Simulation summary

extra H atom at an interstitial site near the amorphous HfO2/amorphous InGa3Zn2O8 interface, within amorphous HfO2, 6.0 Å off interface 2, attached to 1 O in charge state q = +1, to 2 Hf in charge state q = -1 by HISS (remark: one site in one model; shallow levels aren't counted) -> Fermi-level-independent charge state in the band gap of amorphous InGa3Zn2O8 1 e